formula	system	method	average Born effective charge of Zr [e]	average Born effective charge of O [e]
monoclinic ZrO$_2$ (P21/c)	clamped to the polar phase's (011) plane at -3% biaxial strain, in its own lowest orientation	r2SCAN+rVV10	5.32	-2.66